DFT results

reaction Mo(CH2CHCH2)Cp(CO)2* → Mo(CH2CHCH2)(CO)2* + (Cp)* on Mo(110) precovered with 4.6 NH per nm², supercell area of 1.75 nm² | harmonic transition-state theory on rev-vdW-DF2 (remark: this method missed its lab check on clean surfaces' barriers; a lower path may have been missed; only an estimate, as no saddle converged; may be too fast, as any rise to the separated fragments isn't counted; DFT didn't follow the whole path) | log10 kf(200 °C) in s⁻¹: -9.3 | log10 kf(300 °C) in s⁻¹: -5.4 | log10 kf(400 °C) in s⁻¹: -2.6 | log₁₀ of the reaction probability per gas-surface collision at 300 °C, without blocking by the layer: 0.0
[Pt(OH)₄(H₂O)₂] = [Pt(OH)₅(H₂O)]⁻ + H⁺ in aqueous solution | ωB97M-V/SMD//B3LYP-D4 with 12 explicit outer waters plus a DLPNO-CCSD(T) correction found without them (remark: the same calculation in ωB97M-V/SMD missed its lab check; the method's mean absolute error on like measurements is 1.9 log units) | acid ionization constant (pK_a) at 25 °C: 5.5
PbS (lead sulfide) (Fm-3m, cubic), coherent twin on (111) whose composition plane is a cation layer | PBEsol on r²SCAN geometries (remark: not checked against measurements) | fault energy per unit area: 184 mJ/m²
gaseous SiMe(NMe2)2, name: bis(dimethylamido)(methyl)silicon | ωB97M-V//ωB97X-D3(BJ) | Si 3p AO contribution to the excess-electron MO (optimized anion): 47 % | Si 3s AO contribution to the excess-electron MO (optimized anion): 18 % | N 2p AO contribution to the excess-electron MO (optimized anion): 16 % | H 1s AO contribution to the excess-electron MO (optimized anion): 6 % | C 2p AO contribution to the excess-electron MO (optimized anion): 6 % | RMS orbital radius of the additional electron in the relaxed negative ion: 2.0 Å